PBEsol predicts that Mg(In) in InTi₂C MAX phase (1-in-8 replacement) has a ΔE_sub of 0.82 eV.
rVV10 predicts that As(S) (site 2 of 3) in Pt₂S₃Te (P3m1, No. 156) (1-in-12 replacement) (remark: doubtful: it includes the strain energy of another functional's geometry) has a ΔE_sub of 0.37 eV.
r2SCAN+D3(BJ) predicts that La(Ba) in BaH₂ (Pnma, No. 62) (1-in-8 replacement) (remark: doubtful: it includes the strain energy of another functional's geometry) has a ΔE_sub of 0.66 eV.
SevenNet-0 (machine-learned potential) gives Hg(Cu) in GaAlCu₂O₄ (P-3m1, No. 164) (1-in-8 replacement) a ΔE_sub of 1.21 eV.